First-principles data

Pd3Au4Cu (010) (space group #12), film thickness 4.0 Å
functional: HSE06
work function: 5.16 eV

Nb2Ni (101) (space group #140), film thickness 11.4 Å
functional: HSE06
work function: 4.11 eV